Simulation summary

With HSE06 hybrid DFT, we obtain for Bi1 F4 Tl1 in C2/m a calculated minimum direct band gap of 4.48 eV.